Calculated properties

With OFR2, we obtain for orthorhombic Ti6GaSn [Pmm2] a density of states within about 0.2 eV of the Fermi energy of 0.925 states/eV per atom.

With WC, we obtain for tetragonal PbGeP2 [I-42d] (remark: doubtful: it includes the strain energy of another functional's geometry) a ΔH_f of 0.12 eV atom⁻¹.